First-principles data

Task: estimate the r²SCAN+rVV10 result for orthorhombic Ba2Ir2AgRhB4 in C222.
Answer: enthalpy of formation -0.30 eV atom⁻¹

Q: What does r²SCAN+SOC give for TiIr in Cmcm?
A: The enthalpy of formation is -0.95 eV atom⁻¹.

Q: What does DFT (r2SCAN) give for monoclinic Tl2ZrCl4I2 in C2/m?
A: The enthalpy of formation is -1.56 eV atom⁻¹.

Q: What does optPBE-vdW give for CaMg2Sb2O8 in P-3?
A: The enthalpy of formation is -2.16 eV atom⁻¹.